Calculated properties

LaTiTaO6 (space group No. 163) by DFT-HSE06 → calculated smallest valence-to-conduction band gap at the same k-point 5.305 eV